{"compound": "ordered HgSe0.5Te0.5", "space_group": "R3m, rhombohedral", "method": "r²SCAN", "GH [GPa]": 12.76, "aggregate Young's modulus Y (VRH) [GPa]": 34.92, "single-crystal elastic constant C11 [GPa]": 66.12, "single-crystal elastic constant C12 [GPa]": 34.83, "single-crystal elastic constant C13 [GPa]": 30.73, "single-crystal elastic constant C33 [GPa]": 71.65}